[DFT (PBEsol)] α-quartz SiO2 [#154]: me* = 0.50 m0 [observed: SiO2 (amorphous): electron mass 0.5 m_e (film, tunnelling effective mass, thermally grown thin oxide, Fowler-Nordheim tunnelling)]